As measured, Cu2O (Pn-3m) has an electron affinity of 3.1 eV (approximate value). With HSE, we obtain for a (100) slab of Cu2O (dicopper oxide) (P4_32_12) (d_slab = 3.7 Å) (remark: doubtful: a label or description may not fit the structure that was computed) an electron affinity χ of 4.64 eV.